Simulation summary

tetragonal AuYO in P4/nmm, #129, (100) face, 5.7 Å film / GGA-PBEsol / specific surface energy 1.13 J/m^2
hexagonal Co$_{5}$Ir in P-62m, #189, Zn at the Co position (next to 9 Co and 3 Ir), 1 in 30 / N12 (remark: doubtful) / net magnetic moment of the simulation cell (spin only) 47.4 Bohr magnetons
monoclinic ordered In$_{0.75}$Ga$_{0.25}$Te$_{0.25}$Se$_{0.75}$ in Pm, #6 / MVS / hole conductivity effective mass (directional harmonic mean) 0.361 m_0
tetragonal Cu$_{5}$Ta in P4/mmm, #123, (110) face, 5.7 Å film / HSE (remark: doubtful: it includes the strain energy of another functional's geometry) / specific surface energy 1.76 J/m^2
orthorhombic BiTlRbCs in Imm2, #44, (010) face, 9.4 Å film / HSE / calculated minimum direct energy gap 0.573 eV
tetragonal Sn$_{2}$Ru in I4/mcm, #140 / HSE / density of states within about 0.2 eV of the Fermi energy 0.468 states/eV per atom
trigonal Zn$_{2}$Ba$_{2}$O$_{2}$SeTe in P3m1, #156, As at the Se position, 1 in 4 / r²SCAN+D3(BJ) / ΔE$_{sub}$ 2.40 eV
monoclinic AlWO$_{4}$ in C2/m, #12, Zn at the Al position, 16.7% Zn / r²SCAN+D3(BJ)-ATM / calculated maximum gap around the Fermi energy 0.793 eV / calculated electronic gap between occupied and empty levels 0.793 eV
Cd3SSe2 in P63mc, neutral Cd vacancy (next to 3 S and 1 Se), 48-atom cell, from the pure elements / r²SCAN+D3(BJ)-ATM / defect formation energy 4.27 eV
tetragonal AuPd$_{9}$Co$_{2}$ in P4/mmm, #123, Fe at the Co position, 1 in 8 / r²SCAN / density of states within about 0.4 eV of the Fermi energy 0.865 states/eV per atom / degree of spin polarisation around E$_{F}$ -38.66 % / net magnetic moment of the simulation cell (spin only) 29.76 Bohr magnetons / largest local magnetic moment (spin contribution) 3.491 Bohr magnetons
orthorhombic TlLi$_{2}$AsSe$_{2}$S$_{2}$ in Fmm2, #42 / SevenNet-0 (machine-learned potential) (remark: doubtful: it relaxed to a cell whose proportions differ from the given one's by over 8%) / incompressibility 20 GPa
InAlBP3 in Imm2, (010) surface, 5.5 Å film / r²SCAN (remark: doubtful) / electron work function 5.09 eV
hexagonal Hf$_{3}$SrN$_{4}$ in P6$_{3}$/mmc, #194, neutral N self-interstitial, 48-atom cell / r²SCAN / density of states within about 0.4 eV of the Fermi energy 0.212 states/eV per atom
orthorhombic MoZrGe in Pnma, #62, (010) face, 5.3 Å film / GGA-PBEsol / density of states within about 0.2 eV of the Fermi energy 0.966 states/eV per atom
tetragonal Cu$_{4}$AgCo in P4mm, #99, (110) face, 5.5 Å film / r²SCAN / magnetic moment 0.31 μB/atom
orthorhombic NiErC$_{2}$ in Amm2, #38 / PBEsol+SOC / density of states within about 0.4 eV of the Fermi energy 1.330 states/eV per atom / largest local magnetic moment (spin contribution) 2.398 Bohr magnetons / maximum on-site orbital magnetic moment (absolute value) 3.241 Bohr magnetons
TiPtO4 in I41md / GGA-PBEsol / CBM effective mass 0.95 m_0
B19 TiPt in Pmma, (110) surface, 4.7 Å film / r²SCAN / density of states within about 0.2 eV of the Fermi energy 0.844 states/eV per atom
rhombohedral Ga$_{4}$CuNi$_{2}$Y in R-3m, #166, (11-20) face, 6.1 Å film / HSE / calculated VBM–CBM gap 0.00 eV
BaCu2Sb2Se6 in P-1, neutral Se vacancy (next to 1 Cu and 2 Sb), 33-atom cell, from the pure elements / GGA-PBEsol / defect formation energy 1.11 eV
tetragonal B$_{4}$P$_{3}$Sb in I-42m, #121 / GFN1-xTB (tight binding) / mean atomic volume 13.0 Å³ per atom
orthorhombic CoSi in Pnma, #62 / GGA-PBEsol / mean atomic volume 11.3 Å³ per atom
triclinic FeGe$_{11}$N$_{12}$O$_{6}$ in P1, #1 / GGA-PBEsol / largest local magnetic moment (spin contribution) 2.769 Bohr magnetons
antiperovskite InLa$_{3}$O in Pm-3m, #221, Cd at the In position, 1 in 8 / r²SCAN / unit-cell parameter a 5.086 Å / mean distance between the dopant and its 12 nearest neighbours 3.602 Å / relative change in mean atomic volume 0.073 %
H$_{2}$P$_{2}$ZrO$_{6}$, N at the O position in a sheet, 1 in 18 / HSE / calculated electronic gap between occupied and empty levels 2.733 eV / net magnetic moment of the simulation cell (spin only) 1 Bohr magnetons / largest local magnetic moment (spin contribution) 0.563 Bohr magnetons
rhombohedral Sc$_{2}$MgGeO$_{6}$ in R3, #146, Sb at the Ge position, 14.3% Sb / r²SCAN / net magnetic moment of the simulation cell (spin only) 1 Bohr magnetons / largest local magnetic moment (spin contribution) 0.197 Bohr magnetons
Y2CuSe in P21/m, neutral Y interstitial, 32-atom cell / optB88-vdW / density of states within about 0.4 eV of the Fermi energy 0.662 states/eV per atom
orthorhombic Al$_{2}$CuNi$_{3}$ in Cmmm, #65 / HSE12s / density of states within about 0.2 eV of the Fermi energy 0.320 states/eV per atom
monoclinic MnNaRb$_{2}$O$_{4}$ in P2$_{1}$/m, #11, (010) face, 5.9 Å film / r²SCAN+rVV10 / EA 1.43 eV
rhombohedral ordered Mg$_{0.25}$Cd$_{0.5}$Zn$_{0.25}$S in R3m, #160, (11-20) face, 6.0 Å film / HSE / specific surface energy 0.47 J/m^2
rhombohedral Cu$_{3}$Ag$_{2}$ in R-3m, #166 / EAM (force field) / mean atomic volume 14.4 Å³ per atom
tetragonal Rh$_{6}$ZrSc in P4/mmm, #123 / r²SCAN / density of states within about 0.4 eV of the Fermi energy 0.856 states/eV per atom